First-principles data

According to HSE06, oxygen vacancy with incorporated nitrogen near the interface between amorphous HfO2 and the amorphous InGa3Zn2O8 beneath it (0.7 Å into the amorphous InGa3Zn2O8 from interface 1) (remark: one site in one model; shallow levels aren't counted; includes a wider rearrangement of the stack; a more oxidized form may be more stable) has a preferred charge state for a Fermi level at the valence band top of amorphous InGa3Zn2O8 of 5 e. According to HSE06, W on Ga's site with added H near the interface of amorphous Al2O3 on amorphous InGa3Zn2O8 (6.4 Å into the amorphous InGa3Zn2O8 from interface 1) (remark: one site in one model; shallow levels aren't counted; includes a wider rearrangement of the stack) has a preferred charge state for a Fermi level at the valence band top of amorphous InGa3Zn2O8 of 4 e and a stable charge state with the Fermi level at the conduction band minimum of a-InGa3Zn2O8 of 3 e.